{"compound": "Hf₂TcFe₃", "space_group": "P6₃/mmc", "method": "r2SCAN meta-GGA", "mean E_vac for a set of vacancies [eV]": 3.09}
{"compound": "Ti2GeSi3", "space_group": "C2221", "method": "r2SCAN meta-GGA", "mean E_vac for a set of vacancies [eV]": 2.19}
{"compound": "SrMg", "space_group": "Pm3̄m", "method": "r2SCAN meta-GGA", "mean E_vac for a set of vacancies [eV]": 0.94}
{"compound": "CeMn₄Al₈", "space_group": "I4/mmm", "method": "r2SCAN meta-GGA", "mean E_vac for a set of vacancies [eV]": 1.79}